{"formula": "NH3 on O-precovered Ru(0001) (13.8 O/nm²)", "case": "1.02 nm² cell", "xc": "rev-vdW-DF2", "remark": "this method missed its lab check on clean surfaces", "adsorption energy (negative values indicate binding) [eV]": -0.65, "shift in adsorption energy vs. the clean surface (positive if weaker) [eV]": 0.53}